Calculations on Sr2O(CN2) [R-3m] with r²SCAN yield a bulk over shear modulus of 4.23, a longitudinal sound speed of 5.10 km/s, a transverse sound speed of 2.16 km/s, a mean sound speed of 2.44 km/s, a Debye temperature of 284 K and a minimum lattice thermal conductivity of 0.80 W/(m K).
Calculations on Tl3Pr2NdTe6 [C2/m] with r2SCAN+rVV10 shifted to the HSE06 gap (remark: 4f levels left out) yield a calculated onset above band gap of 1.23 eV, an onset of direct absorption at 10 per μm of 2.74 eV, a direct absorption at 589 nm of 0.11 per μm and an efficiency of an ideal solar cell 0.5 μm thick by direct absorption of 6.4 %.
Calculations on MgZr3N [C2/m] with r²SCAN yield a nearest neighbours (Zr–N) of 2.19 Å and a nearest neighbours (Mg–Mg) of 2.87 Å.
With r²SCAN, we obtain for BaScZn2 [P4/mmm] a resistivity times mean free path along worst axis of 25.7 ×10⁻¹⁶ Ω m².
Calculations on PbSbO(PO4) [P-1] with r²SCAN yield a nearest neighbours (P–O) of 1.54 Å, a nearest neighbours (Sb–O) of 1.99 Å and a nearest neighbours (Pb–O) of 2.44 Å.
Calculations on Cs2V4O9 [P42/m] with r2SCAN+U yield a mean Bader basin volume (Cs) of 34.8 Å³, a mean Bader basin volume (V) of 8.1 Å³ and a mean Bader basin volume (O) of 16.6 Å³.
Calculations on NiRh4Ir [Cmc21] with r²SCAN yield a states at the Fermi level per eV per atom of its element (Ni 3d) of 1.24, a states at the Fermi level per eV per atom of its element (Rh 4d) of 1.22 and a states at the Fermi level per eV per atom of its element (Ir 5d) of 1.01.
Calculations on VNiSi [P21/m] with r²SCAN yield a formation energy of -0.60 eV per atom.